First-principles data

crystal & symmetry & theory & result \\
\hline
CHF$_{2}$KO$_{4}$S$_{2}$ & #14 & r²SCAN+rVV10 & calculated least direct gap 5.68 eV \\
YbYCl6 & C2 & hybrid DFT (HSE06) & calculated least direct gap 3.55 eV \\
C$_{2}$H$_{4}$LiO$_{5}$P & #14 & r²SCAN+rVV10 & calculated least direct gap 5.69 eV \\
ordered Sn$_{0.5}$Ge$_{0.5}$Te & #6 & hybrid DFT (HSE06) & calculated least direct gap 0.25 eV; calculated band gap with spin-orbit coupling 0.12 eV; calculated least direct gap with spin-orbit coupling 0.12 eV \\